| compound | space group | system | functional | remark | result |
|---|---|---|---|---|---|
| ordered Ge0.25Si0.75 | P-4m2, tetragonal | substitutional F on the Ge site, alloy with an ordered atomic arrangement | DD-RSH-CAM | - | d_min(F–Si), q = +1 1.64 Å; magnitude of the F displacement from its lattice site for defect charge +1 1.18 Å; d_min(F–Si), q = 0 1.59 Å; magnitude of the F displacement from its lattice site for defect charge 0 1.13 Å; d_min(F–Si), q = -1 1.60 Å; magnitude of the F displacement from its lattice site for defect charge -1 1.15 Å |
| FeSi-type RuSi | - | F at an interstitial site | DD-RSH-CAM | this charge state isn't settled | d_min(F–Si), q = -1 1.67 Å |